Computed values

amorphous phase of CaMgSi<sub>2</sub>O<sub>6</sub>, reaction Ca-O + H2O → Ca-OH + H-O of one molecule with one Ca-O bond, lowest of all such bonds tested
functional: r2SCAN on r2SCAN+rVV10 geometries
remark: the same calculation in r2SCAN+rVV10 missed its lab check on reaction energies; a learned potential made the glass; the search is unsure in glasses with a metal
reaction energy (from the free gas and the empty glass, negative if favourable): -0.99 eV

tetragonal (P42/nmc) Hf0.5Zr0.5O2, clamped to the polar phase's (111) plane at +1% biaxial strain, in its own lowest orientation, one quasi-random Hf16Zr16O64 cell
functional: PBEsol
remark: the same calculation in r2SCAN+rVV10 missed its lab check
energy relative to the polar Pca21 film: 48.5 meV per formula unit

an O vacancy with added N near the interface of amorphous HfO2 on amorphous InGaZn4O7, 1.0 Å into the amorphous HfO2 from interface 1
functional: r²SCAN
remark: one site in one model; shallow levels aren't counted; a nearby site is lower; a lower state of another sort isn't counted; includes a wider rearrangement of the stack
stable charge with the Fermi level at the VBM of amorphous InGaZn4O7: 3 e
stable charge with the Fermi level at the CBM of amorphous InGaZn4O7: -1 e

reaction Al(C<sub>2</sub>H<sub>5</sub>)<sub>3</sub>* + ScCl<sub>3</sub>* → Al(C<sub>2</sub>H<sub>5</sub>)<sub>3</sub>Cl* + ScCl<sub>2</sub>* on the Al/Sc-terminated Al<sub>3</sub>Sc(111) surface
functional: harmonic transition-state theory on r2SCAN+rVV10//rev-vdW-DF2
remark: the same calculation in rev-vdW-DF2 missed its lab check on barriers; the saddle is only one stage's, and another may be higher; DFT didn't follow the whole path
log10 of the forward rate constant in s⁻¹ (200 °C, per site at unit coverages): -3.1
log10 of the forward rate constant in s⁻¹ (300 °C, per site at unit coverages): -0.5
log10 of the forward rate constant in s⁻¹ (400 °C, per site at unit coverages): 1.3
log10 of the backward rate constant in s⁻¹ (300 °C, per site at unit coverages): 9.2

reaction Al(iPr-amd)I* → AlI* + iPr-amd* on Al/Co-terminated CoAl(110), iPr-amd: N,N'-diisopropylacetamidinate
functional: optB88-vdW//rev-vdW-DF2
remark: the same calculation in rev-vdW-DF2 missed its lab check; a bond is so stretched that an adsorbate may be little more than its pieces; the program warned about an electronic state; the barrier may be far too high, as the path may not begin at the reactant's lowest pose
activation barrier from the adsorbed reactant: 1.55 eV

amorphous oxide with a metal composition of In:Ga:Zn = 1:4:1, nearest metal to an H on metal at an O vacancy holding one H (charge -1; with two electrons trapped on metals)
functional: HSE06 ΔSCF on r2SCAN geometries
remark: not checked against measurements; a learned potential made the glass; some sites may ionize in a larger cell; some sites include a lasting rearrangement of the glass; most sites are probably less stable than at charge +1
scatter (1σ) of the core-level Ga 2p binding-energy shift (over 6 sites where that is Ga): 0.33 eV

nickel disilicide (Fm-3m, #225), freestanding (111) thin film (t = 0.62 nm), 6-atomic-layer slab, Si-terminated on both sides, unrelaxed spacing of 0.78 Å to the subsurface Ni layer, ordered H adlayer of 8 atoms/nm² on the top surface
functional: r²SCAN
remark: magnetic here, unlike the bulk, perhaps spuriously
largest atomic magnetic moment: 0.14 μB
lowest atomic magnetic moment (negative if opposed to the largest): 0.00 μB
net sum of the atomic magnetic moments (per 7-atom cell): 0.28 μB

gaseous YCl3(CO)⁻, doublet, anion of: carbonyltrichloroyttrium
functional: ωB97X-D3(BJ)
highest Hirshfeld spin population on one Cl atom: 0.02
Hirshfeld spin population on the carbonyl ligand: 0.69